Pb7Mn2Si6O21 (R-3) by DFT-r2SCAN → D_calc 6.57 g cm⁻³, energy relative to competing phases 15 meV/atom, cohesive energy (E_coh) 5.42 eV/atom
Sr4BiSbTe (I2_12_12_1) by r²SCAN+rVV10 → D_calc 5.37 g cm⁻³, energy relative to competing phases 1 meV/atom, cohesive energy (E_coh) 3.69 eV/atom
HfNb3O6 (R-3) by DFT-r2SCAN → D_calc 6.58 g cm⁻³, energy relative to competing phases -16 meV/atom, cohesive energy (E_coh) 7.16 eV/atom
Tm4B6O15 (C2/c) by DFT-r2SCAN → D_calc 7.09 g cm⁻³, energy relative to competing phases 37 meV/atom
NdLuSc2O6 (P21/m) by DFT-r2SCAN → D_calc 6.73 g cm⁻³, energy relative to competing phases 34 meV/atom
VO2F (Cmm2) by r²SCAN+U → D_calc 3.01 g cm⁻³, energy relative to competing phases 59 meV/atom
Pd4Cu2AgH3 (I4mm) by r²SCAN+rVV10 → D_calc 10.23 g cm⁻³, energy relative to competing phases 37 meV/atom, cohesive energy (E_coh) 3.69 eV/atom, N(E_F) 0.21 per eV per atom
Ba2MgTaO6 (Fm-3m) by r²SCAN+rVV10 → D_calc 7.02 g cm⁻³, energy relative to competing phases 77 meV/atom, cohesive energy (E_coh) 6.26 eV/atom, N(E_F) 0.48 per eV per atom
BONH2 (P2_1/c) by DFT-r2SCAN → D_calc 1.53 g cm⁻³, energy relative to competing phases 19 meV/atom, cohesive energy (E_coh) 4.92 eV/atom
InAlP2 (I2_12_12_1) by DFT-r2SCAN → D_calc 3.69 g cm⁻³, energy relative to competing phases 6 meV/atom, cohesive energy (E_coh) 3.75 eV/atom
zinc blende CuCl by optB86b-vdW → D_calc 4.26 g cm⁻³, energy relative to competing phases 62 meV/atom [lab value: density 4.14 g/cm³ (nantokite, measured specific gravity)]
BaFe2S3 (Pmc2_1) by DFT-r2SCAN → D_calc 4.25 g cm⁻³, energy relative to competing phases -25 meV/atom, cohesive energy (E_coh) 4.61 eV/atom